Computed values

Calculations on KMnBr3 in Pnma with r²SCAN+U+rVV10 and PBEsol+U yield a frequency of the most intense IR-active phonon of 128 cm⁻¹, an intensity of the strongest IR band of 187 km/mol, a sum of infrared (IR) band intensities of 564 km/mol and a highest longitudinal-optic (LO) polar mode frequency of 229 cm⁻¹.